Compound; Symmetry; Case; Theory; Remark; ε_s; experiment
BaSiN₂; I4̄2d, tetragonal; -; SOGGA11; -; 31.1; -
AgAlGeSe₄; I4̄, tetragonal; -; r2SCAN meta-GGA; -; 9.4; -
SrScAgS₃; Cmcm, orthorhombic; -; DFT (PBEsol); -; 26.3; -
ordered NaSn₀.₅Ge₀.₅Cl₃; R3, rhombohedral; uniaxial strain ∥ [11̄00]: -1.5%, transverse dimensions constant; DFT (PBEsol); -; 12.5; -
Sr4HfGe3O12; P-1; on the lattice of Ca4HfGe3O12; DFT (PBEsol); -; 19.0; -
ordered Ba₀.₅Ca₀.₅Ga₂O₄; Imm2, orthorhombic; -; DFT (PBEsol); -; 12.6; -
HgGeF₆; R3̄, rhombohedral; -; DFT (PBEsol); -; 7.5; -
Sr₄CaCdO₆; C2/m, monoclinic; -; DFT (PBEsol); -; 19.4; -
CdSnO₃; P2₁/m, monoclinic; under uniaxial strain of -2.25% in the [010] direction; DFT (PBEsol); doubtful; 10.3; -
Na2La4Ta2S11O; P1; at 1.5 GPa; DFT (PBEsol); -; 28.5; -
SiS2; P3221; at 1.5 GPa; DFT (PBEsol); -; 9.5; -
HgCdC4N4S4; I-4; +3% uniaxial strain along [100]; r2SCAN meta-GGA; -; 6.9; -
anatase TiO₂; -; under uniaxial strain of -0.75% in the [100] direction; DFT (PBEsol); -; 47.8; unstrained TiO2 (anatase, I41/amd): static permittivity = 31
CuNbO3; C2/m; -; DFT (PBEsol); doubtful; 18.6; -
Sr4Bi2O; I4mm; -; DFT (PBEsol); doubtful; 22.5; -
ordered Cs₂PtSTe₀.₅Se₀.₅; Cm, monoclinic; pressure: 8 GPa; DFT (PBEsol); doubtful; 9.8; -
Cs2TlVSe4; I-42m; at 0.5 GPa; r2SCAN meta-GGA; -; 11.1; -
ordered Sr₀.₅Ca₀.₅SnS₂; P2/m, monoclinic; -; DFT (PBEsol); doubtful; 47.0; -
YCa₂SbO₆; R3, rhombohedral; -; r2SCAN+D3(BJ); -; 13.5; -
Mg2GeSiN4; I-4; -; DFT (PBEsol); -; 9.1; -
ordered Mg₀.₅Cd₀.₅O; R3̄m, rhombohedral; -; DFT (PBEsol); -; 15.9; -
MgBeCd₄Se₂Te₄; C2, monoclinic; -; DFT (PBEsol); doubtful; 10.8; -
Ag₂SiS₃; Cc, monoclinic; pressure: 8 GPa; DFT (PBEsol); -; 11.6; -
ordered Mg₀.₅Cd₀.₅SiAs₂; I4̄, tetragonal; -; DFT (PBEsol); doubtful; 14.0; -
ordered PbHf₀.₅Zr₀.₅O₃; R3, rhombohedral; -; DFT (PBEsol); doubtful: the cell may not be fully relaxed; 17.8; -
Cs3KAu2AsP; Pm; +2% biaxial strain in the (001) plane, other dimensions held; DFT (PBEsol); doubtful; 15.8; -
BaZrO3; R-3; -; r2SCAN+D3(BJ); -; 14.6; BaZrO3 (cubic perovskite, Pm-3m): static permittivity = 43
ordered BaSe₀.₂₅S₀.₅Te₀.₂₅; Pmmm, orthorhombic; under uniaxial strain of +1.5% in the [001] direction; r2SCAN+D3(BJ)-ATM; -; 15.8; -
LiTaO₂; P6₃/mmc, hexagonal; -; r2SCAN meta-GGA; -; 14.0; -
Cs₂CaH₂F₂; I4/mmm, tetragonal; pressure: 2 GPa; r2SCAN meta-GGA; -; 7.0; -
GeSi₂C₃; P3m1, trigonal; at the lattice parameters of TiSi₂C₃; DFT (PBEsol); -; 10.9; -
CdHfN₂; R3̄m, rhombohedral; biaxially strained by +1.6% in the (0001) plane, cell otherwise fixed; DFT (PBEsol); doubtful: two programs disagree under PBEsol; 93.9; -